optB86b-vdW on r2SCAN geometries run on tungsten carbide (WC) [P-6m2], Pt-on-W substitution (Pt_W), chemical potentials bounded by the elemental phases or spontaneous vacancy formation, competing compounds not considered (remark: not checked against measurements) finished: defect formation energy of dissolved Pt, W-rich chemical potentials, bulk Pt reference = 3.32 eV, defect formation energy of dissolved Pt, C-rich chemical potentials, bulk Pt reference = 2.83 eV
r2SCAN ΔSCF on r2SCAN+rVV10 geometries run on (0001) face of hexagonal-phase La2O3 after hydroxylation, with OH at an areal density of 10.0 nm⁻², Cl atom (in AlClHO; bonded to Al; accepting an H bond from O) of the adsorbed product of the step O-AlMeCl* + H2O → O-AlCl(OH)* + CH4 (earlier: AlMe2Cl monomer binds at O-H and loses Me as CH4), θ = 0.83 nm⁻² (remark: its lab check passed, but had no case like this; one of several forms of this termination; the surface is metastable, as it has a lower form; the product may have lower forms; a little less sure, as it converged slowly) finished: Cl 2p3/2 binding energy (referenced to the vacuum level of the adsorbate-free surface, calibrated to one measured line) = 202.98 eV
r2SCAN+rVV10 run on Pt(MeCp)Me3 adsorbed on bare NiSi(010), in the setting Pnma, whose b is the shortest axis, coverage 0.89 per nm², reacted: split into PtC2H6 (on Ni and Si), C6H7 (on Ni and Si) and CH3 (on Si), 6 Pt-C bonds opened (remark: not checked against measurements; the thin slab distorts; the surface is metastable, as it has a lower form; other products may be lower) finished: reactive chemisorption energy, gas-phase reference (negative = exothermic) = -5.06 eV
ωB97X-D3(BJ) run on transition state of the gas-phase silylation Cu(iPr-amd) + Si2Cl6 → Cu(SiCl3) + SiCl3N(C(CH3)(NCH(CH3)2))(CH(CH3)2), singlet path; iPr-amd: N,N'-diisopropylacetamidinate finished: length of the Cu-N bond being cleaved = 1.95 Å, breaking-bond Cu-N MBO = 0.55, scissile Si–Si bond length = 2.99 Å, Si-Si Mayer bond order (breaking bond) = 0.40, length of the forming Cu–Si bond = 3.07 Å, Mayer bond index for the forming Cu-Si bond = 0.06
HISS run on O interstitial (O_i) near the interface, m-HfO2(001) on a-SiO2, 2.2 Å into the monoclinic HfO2 from interface 1, bonded to 2 Hf + 1 O at charge +2, bonded to 2 Hf + 1 Si at charge -2 (remark: one site in one model; shallow levels aren't counted; the defect moves or rebonds away from this site; its depth differs with its charge) finished: lowest-formation-energy charge state at the VBM of monoclinic HfO2 = 2 e, stable q for EF = CBM of monoclinic HfO2 = -2 e
PBE0-D3(BJ)/SMD//B3LYP-D4 run on Si(OH)F2-NHSiH3 + 2 HF reaction in water (Si–N cleavage, silicon nitride cluster model), with 3 extra water molecules treated explicitly, 1 mol L⁻¹ preassembled etchant, via an associative pathway (remark: this method missed its lab check; ωB97M-V's Si-N barriers are far below those from measured etch rates) finished: maximum Gibbs energy rise from the reactants or any minimum to a later transition state at 25 °C = 40.9 kJ/mol, per-bond log10 TST rate (rate in s⁻¹) for 1 M preassociated etchant at T = 25 °C = 5.6
HISS run on wurtzite gallium nitride [P63mc], Ga monovacancy adjacent to a Ge-on-Ga substitution (V_Ga–Ge_Ga), net magnetization 2 μB (q = 0), 1 μB (q = -1) (remark: such values missed their lab check) finished: Franck–Condon relaxation energy in charge state 0 after a vertical transition from charge state -1 = 0.70 eV, dimensionless Huang–Rhys coupling constant S for the defect relaxing in charge state 0 from its charge -1 geometry = 16, ħω_eff, charge state q = 0, along the 0/-1 configuration coordinate = 39 meV, Franck–Condon relaxation energy in charge state -1 after a vertical transition from charge state 0 = 0.74 eV, dimensionless Huang–Rhys coupling constant S for the defect relaxing in charge state -1 from its charge 0 geometry = 16, ħω_eff, charge state q = -1, along the 0/-1 configuration coordinate = 42 meV
r2SCAN+rVV10 run on Sc/Cl co-doped o-ZrO2 (nonpolar Pbcn, Sc on 6.25% of cation sites, Cl on 3.12% of anion sites), zero pressure, one Zr30Sc2O62Cl2 SQS (remark: not checked against measurements) finished: energy relative to the polar orthorhombic Pca2_1 phase = 73.0 meV per formula unit
ωB97M-V/SMD//B3LYP-D4 run on the aqueous cleavage of the Si-O bond of Si((CH2)3NH2)(OH)2-OSiH3 (a cluster model of a low-k film or a silane's monolayer) by H3PO4, 3 further explicit waters, etchant at 1 mol/L, associative path (remark: this method missed its lab check) finished: E_elec(RC) rel. to isolated reactants = -104.8 kJ/mol, ΔE_elec of TS1 (Si-O formation) vs. separated reactants = -65.9 kJ/mol, electronic energy of the adduct intermediate relative to the separated reactants = -72.3 kJ/mol, E_elec(TS2, Si–O breaking and H transfer) − E_elec(separated reactants) = -46.2 kJ/mol, ΔE_elec of the product complex vs. separated reactants = -103.2 kJ/mol
LAK on r2SCAN geometries run on amorphous In-Ga-O with In:Ga = 2:1, H atom (of a hydroxyl; nearest O at 0.998 and 1.79 Å; its O has In at 2.12 Å (which has 6 O), In at 2.17 Å (6 O), In at 2.34 Å (6 O)) at interstitial H (charge +1; as a hydroxyl; nearest metals In at 2.4 Å, In at 2.4 Å, In at 2.7 Å, Ga at 2.7 Å and Ga at 2.9 Å) (remark: such values missed their lab check, which had only other elements; a learned potential made the glass) finished: ²H quadrupole coupling constant C_Q = 0.197 MHz, quadrupolar asymmetry = 0.09
transition-state theory on rev-vdW-DF2//r2SCAN+rVV10 run on single-silanol-terminated (101) surface of α-cristobalite SiO2 with a hydroxyl density of 4.9 nm⁻², etch step (*O)3SiF + H2O(g) → (*O)2SiF(OH) + *OH (H2O breaking the Si-O back bond; biaxially strained by -4%), 1.50 nm² surface cell (remark: r2SCAN+rVV10 missed its lab check on barriers) finished: log10 reaction rate (s⁻¹ per free site, from gas, 1 Torr, 25 °C) = -15.7, log10 reaction rate (s⁻¹ per free site, from gas, 1 Torr, 250 °C) = -8.2, log10 reaction rate (s⁻¹ per free site, from gas, 1 Torr, 600 °C) = -4.1, log₁₀ of the surface reaction rate constant k (s⁻¹) from the adsorbed state at 25 °C = -15.5, log₁₀ of the surface reaction rate constant k (s⁻¹) from the adsorbed state at 250 °C = -3.8, log₁₀ of the surface reaction rate constant k (s⁻¹) from the adsorbed state at 600 °C = 2.4
r2SCAN+rVV10//rev-vdW-DF2 run on COH* dissociation into OH* and C* on the Al-terminated Ni2Al3(10-11) surface (remark: the same calculation in rev-vdW-DF2 missed its lab check) finished: reaction barrier measured from the adsorbed reactant = 0.09 eV
r2SCAN on HSE06 geometries run on HZO (HfZrO4) [Pc], Y-on-Zr substitution adjacent to a Ti-on-Hf substitution (Y_Zr–Ti_Hf), polar orthorhombic phase, Hf and Zr in alternate (001) planes, charge 0, spin 1/2, about C1 symmetry, nucleus: Ti with 7 O at 1.93 to 2.29 Å, part of the defect, 2.03 Å from the atom with the most spin (remark: not checked against measurements; a lower, rearranged state exists) finished: nuclear quadrupole coupling constant CQ of ⁴⁷Ti = 34.9 MHz
rev-vdW-DF2 run on clean Ru(0001), band of the Mo-O stretch of O bonded to Mo (one mode per cell) at the reacting site after the step MoO2Cl* → MoO2* + Cl* (earlier: MoO2Cl2 dissociates at its bond to Cl), cell area 1.0 nm² (remark: not checked against measurements; the product may have lower forms) finished: out-of-plane IR intensity per cell = 72 km/mol
r2SCAN+rVV10 run on OH-terminated m-HfO2(-111) (terminal OH: 2.3 nm⁻², bridging OH: 2.3 nm⁻²), surface O atom (bonded to 2 Hf; 0.7 Å below the adsorbate-free surface's top heavy atom) beside the adsorbed product of the step O-H* + O-MoO2Cl* → (O)2MoO2* + HCl (earlier: MoO2Cl2 binds at O-H and loses Cl as HCl), θ = 0.76 nm⁻² (remark: the product may have lower forms) finished: minimum O–Hf bond length = 1.96 Å, maximum bond distance r_max(O–Hf) = 1.97 Å
GGA-PBEsol run on copper (Cu) [Fm-3m], adsorbed atomic Br on the (111) surface, stepped (557) face without reconstruction, close-packed A ledges with square microfacets, 12.4 Å terrace width, one Br adatom per 7.6 Å of ledge, sitting in an hcp hollow halfway across the terrace and binding 3 terrace Cu atoms (remark: converged only to about 0.04 eV) finished: WF shift vs. the pristine surface = 0.01 eV
GGA-PBEsol run on anatase-type TiO2 with Ti-site co-doping by 1 Nd and 1 Ta per 16 formula units, most stable configuration found, fully relaxed cell, P1 symmetry, ideal anatase axes with a ≤ b (remark: not checked against measurements; functionals disagree on whether it's polar; includes local shifts around the defects) finished: mean polar displacement Δ_Ti along a = 0.020 Å, average polar displacement of Ti along b = 0.008 Å, mean polar displacement Δ_Ti along c = 0.029 Å
HSE06-D3(BJ) on r2SCAN+rVV10 geometries run on antiparallel bilayer of CdI2-type ZnCl2 in AbC CbA stacking, stacking written from the bottom layer up, anion sites capitalized (remark: not checked against measurements; sensitive to the layer spacing, which this method didn't relax) finished: energy measured from that of the AbC AcB stacking sequence = 50.81 meV per unit cell
ωB97X-D3(BJ) run on gas-phase protolysis Ta((CH3)3CN)(N(CH3)2)3 + (CH3)3CNH2 → Ta((CH3)3CNH)((CH3)3CN)(N(CH3)2)2 + HN(CH3)2 finished: length of the reacting Ta–N bond in the first reactant = 2.00 Å, BO_Mayer(Ta–N) of the reacting bond in reactant 1 = 1.06, net charge on the Ta atom in reactant 1 by Hirshfeld partitioning = 0.67 e, length of the hydrogen–nitrogen bond that reacts in the second reactant = 1.02 Å, Mayer bond order of the reacting H-N bond in the second reactant = 0.99
HSE run on V_O + H near the interface of a-HfO2 on a-Al2O3, z = 0.9 Å into amorphous Al2O3, with z = 0 at interface 1 (remark: one site in one model; shallow levels aren't counted; the passivant doesn't stay bonded at the defect; a nearby site is lower; a lower state of another sort isn't counted; includes a wider rearrangement of the stack; its depth differs with its charge) finished: thermodynamically stable charge state with EF at the valence band maximum of amorphous HfO2 = 3 e, charge state of lowest formation energy at the conduction band minimum of amorphous HfO2 = -1 e
binary-encounter-Bethe (BEB) theory on G0W0 levels//ωB97X-D3(BJ) run on gaseous C(OH), name: hydroxocarbon (remark: not checked against measurements) finished: total electron ionization cross section at 10 eV = 0.111 Å², total electron ionization cross section at 12 eV = 0.270 Å², total electron ionization cross section at 15 eV = 0.595 Å², total electron ionization cross section at 20 eV = 1.29 Å², total electron ionization cross section at 30 eV = 2.44 Å², total electron ionization cross section at 50 eV = 3.51 Å²
HSE run on normal Si-Si bond with an extra F atom near the interface of SiO2 on the (001) face of Si0.75Ge0.25 strained to Si, within Si0.75Ge0.25, 1.6 Å from interface no. 1 (remark: one site in one model; shallow levels aren't counted; its depth differs with its charge) finished: stable charge state at the VBM of Si0.75Ge0.25 = 1 e, stable defect charge state at EF = EC of Si0.75Ge0.25 = -1 e
r2SCAN+rVV10 on rev-vdW-DF2 geometries run on clean Pt(111), ordered monolayer of the carboxylic acid C12H22O2 (R-COOH → RCOO* + ½ H2, R = undec-10-enyl) (remark: this kind of calculation missed its lab check) finished: grafting density giving the lowest per-molecule energy (of 3.75, 4.28 and 5) = 4.28 molecules/nm²
HSE06 on r2SCAN geometries run on amorphous InGaZnO4 (cooled at 3 K/ps), O atom (neighbours Zn at 1.97 Å (which has 3 O), In at 2.16 Å (6 O), In at 2.22 Å (6 O), In at 2.34 Å (4 O); 2.93 Å from the defect) at an O vacancy with one H 4.1 Å away (charge 0; as H on metal; the missing O was bonded to 1 In, 1 Ga and 1 Zn; the metals nearest to the vacant site are In at 2.2 Å, Zn at 2.3 Å, In at 2.5 Å, Zn at 2.5 Å and Zn at 3.2 Å) (remark: a learned potential made the glass; the structure isn't a minimum in HSE06; it may ionize in a larger cell; this form is never the stable one in HSE06) finished: s contribution to the local spin moment in the PAW sphere = 0.010 electrons, p-orbital spin population in the atom's PAW sphere = 0.032 electrons
r2SCAN with HSE06 band edges run on silicon carbodiimide nitride (Si2CN4) [Aea2], Cd-on-C substitution (Cd_C), μ_Cd − μ_Cd(elemental) = -0.08 eV, μ_C − μ_C(elemental) = 0 eV (remark: the host itself is unstable; the chemical potentials are unsure; not converged with the cell's size; not checked against measurements) finished: energy of formation for net charge +2 with the electron chemical potential at the VBM = 0.93 eV, energy of formation for net charge +1 with the electron chemical potential at the VBM = 2.52 eV, energy of formation for net charge 0 with the electron chemical potential at the VBM = 3.77 eV, energy of formation for net charge -1 with the electron chemical potential at the VBM = 7.82 eV, energy of formation for net charge -2 with the electron chemical potential at the VBM = 10.59 eV, E_form (EF at midgap) = 3.77 eV
HSE06 on r2SCAN+rVV10 geometries run on rock salt Zn0.67Mg0.33O with Be on 4.17% of the cation sites, stress-free, one quasi-random Zn30Mg16Be2O48 cell (remark: the same calculation in r2SCAN+rVV10 missed its lab check) finished: ΔE relative to wurtzite = 143.3 meV per formula unit
r²SCAN run on N on Si's site near the interface of pseudomorphic Si0.75Ge0.25 on Si(001), 2.4 Å into the Si0.75Ge0.25 from interface 1, site bonded to 4 Si (remark: one site in one model; shallow levels aren't counted) finished: stable charge state at the VBM of Si0.75Ge0.25 = 0.00 e, stable defect charge state at EF = EC of Si0.75Ge0.25 = -1 e
LDA run on polar orthorhombic Hf0.5Zr0.5O2 (space group Pca2_1) with 6.25% of the cations replaced by Ge and 6.25% by Ce, stress-free, one Hf14Zr14Ge2Ce2O64 SQS, homogeneous ferroelectric reversal along the tetragonal-mediated path (remark: not checked against measurements; probably an upper bound) finished: polarization switching barrier = 13.5 meV per formula unit
optB88-vdW//rev-vdW-DF2 run on OH on the Rh(211) surface at a hexafluoroacetylacetonate precoverage of 1.7 nm⁻², 1.78 nm² cell, hfac: hexafluoroacetylacetonate (remark: the same calculation in rev-vdW-DF2 missed its lab check on clean surfaces; the layer has a lower arrangement that the search missed; the search may have missed a lower arrangement of the layer; the clean surface's cell may differ in width) finished: ΔΔE_ads vs. clean surface (positive = weaker binding) = -0.03 eV
transition-state theory with Eckart tunneling on r2SCAN-D4//ωB97X-D3(BJ) run on gas-phase formation of Ta(CH3O)(NH2)4 and CH3OH from Ta(CH3O)2(NH2)3 and NH3 by protonolysis (remark: the same calculation in ωB97M-V missed its lab check on rates) finished: log10 k_HPL at 100 °C (k in cm³/molecule/s) = -20.7, log10 k_HPL at 200 °C (k in cm³/molecule/s) = -19.1, log10 k_HPL at 300 °C (k in cm³/molecule/s) = -18.2, log10 k_HPL at 400 °C (k in cm³/molecule/s) = -17.5
HSE06 + one-dimensional multiphonon theory run on w-aluminum nitride, Al on the N site (Al_N), net magnetization 1 μB (q = -1), 0 μB (q = -2) (remark: other routes probably dominate; depends on where the coupling is taken; such values missed their lab check badly, and real capture can be far faster) finished: direct MPE electron capture cross section at 300 K (initial charge -1) = 9.6e-21 cm², direct MPE electron capture cross section at 150 K (initial charge -1) = 2.1e-21 cm², direct MPE electron capture cross section at 450 K (initial charge -1) = 1.9e-20 cm², direct multiphonon rate coefficient for electron capture at T = 300 K into the defect with initial charge q = -1 = 2e-13 cm³/s, thermal activation energy of σn near 300 K, electron capture at q = -1 = 0.05 eV
r2SCAN+rVV10 run on ZrO2(001) (monoclinic, hydroxylated, bridging OH at 7.5 nm⁻²), surface O atom (bonded to H and 2 Zr, and to Ti of the adsorbate; 0.1 Å above the adsorbate-free surface's top heavy atom) beside the adsorbed product of the step O-H* + Ti(OiPr)4 → O-Ti(OiPr)3* + iPrOH, θ = 0.93 nm⁻² (remark: the product may have lower forms) finished: bonded O–H distance = 0.96 Å, minimum O–Zr bond length = 2.21 Å, maximum bond distance r_max(O–Zr) = 2.34 Å, O–Ti bond length to the adsorbate = 2.11 Å